Simulation summary

Q: What does PBEsol give for a two-dimensional crystal of Ga$_{2}$SeS (-2% in-plane biaxial strain) (remark: doubtful)?
A: The ionisation energy is 6.02 eV.

Task: estimate the PBE+D3(BJ) result for a two-dimensional crystal of GeSSe (remark: doubtful).
Answer: ionisation energy 5.92 eV